{"compound": "amorphous phase of InGaZnO4 (270 K/ps quench)", "system": "O atom (bonded to 3 In and 1 Ga at 1.87 to 2.53 Å), pristine structure from quench run 2", "method": "HSE06 on r2SCAN geometries", "remark": "such values missed their lab check; a learned potential made the glass", "¹⁷O quadrupolar coupling constant C_Q [MHz]": 3.16}